First-principles data

formula	case	theory	remark	formation energy (against SiH4(g) and H2(g)) [eV]
SiH3SiH2 adsorbed on Rh(111) precovered with 9.9 Si per nm²	1.01 nm² cell	r²SCAN+rVV10//rev-vdW-DF2	the same calculation in rev-vdW-DF2 missed its lab check on clean surfaces; the slab's lower magnetic state isn't used	-1.03